formula; symmetry; system; theory; incompressibility [GPa]
Nb2PdSe4; C2/m; -; PET-MAD-S 1.6 (machine-learned potential); 80
Ir3Rh5; P4/mmm; -; SevenNet-l3i5 (machine-learned potential); 288
CuRuZn2; Fm-3m; -; PET-OMAD-S (machine-learned potential); 167
BrF2Rb; R-3m; lattice fixed to that of CsBrF2; HSE06; 6